Mg2HgZnTeS3 (Cm) by DFT (PBEsol) → enthalpy of formation -0.83 eV per atom
Li2Bi2O2SSe (P4mm) by r2SCAN+rVV10 → enthalpy of formation -1.26 eV per atom
ZrTi2Pt3GeSi2 (Cm) by hybrid DFT (HSE06) → enthalpy of formation -1.13 eV per atom
ZnCd3Te3S (Cm) by DFT (r2SCAN) → enthalpy of formation -0.62 eV per atom
MgIrNi2C (P4/mmm) by PET-OMat-S (machine-learned potential) → enthalpy of formation -0.15 eV per atom
MgLaPt (P4/nmm) by r2SCAN+SOC → enthalpy of formation -0.90 eV per atom
ScAlN2 (P2/m) by DFT (PBEsol) → enthalpy of formation -1.61 eV per atom
Sr4SeTe3 (Cmmm) by PET-OMat-S (machine-learned potential) → enthalpy of formation -1.81 eV per atom